Simulation summary

[r²SCAN+rVV10] laffittite (AgAsHgS₃), (111) slab: surface energy = 0.47 J/m2
[GGA-PBEsol] La2NiP2 (P63/mmc), (10-12) surface, no spin: work function = 2.63 eV